When triclinic In3Al6CN8 in P1 (middle pair) is calculated with r²SCAN, the d_min(C–C) is 3.363 Å.
When the (100) surface plane of orthorhombic PtIrSi2 in Pmn21 (d_slab = 3.5 Å) is calculated with PBEsol, the work function Φ is 4.70 eV.
We ran PBE on the (10-10) surface of wurtzite GaN in P63mc (8.4 Å film) and found that its mean nearest-neighbour distance is 1.893 Å, its film thickness t from the outermost nuclear positions is 6.460 Å and its minimum interatomic distance is 1.830 Å.
When a selenium atom occupying a sulfur lattice site (SeS) in a sheet of MoSTe (1 of 12 replaced) is calculated with HSE06 (remark: doubtful), the electron affinity is 3.30 eV.